DFT results

1. AsLuSb in C2, +1.5% uniaxial strain along [010]: PBEsol volume 23.1 Å³/atom
2. Lu2Mn2O5 in Pbam: r²SCAN largest spin moment on one atom 4.420 μB
3. GeO₆Si₂ in C2: GLLB-SC computed band gap 8.21 eV
4. ordered Mg₀.₇₅Zn₀.₂₅O in Pm3̄m, +2.25% shear strain between [001] and [110]: r²SCAN (remark: doubtful) hole mass (harmonic mean over directions) 0.945 m_e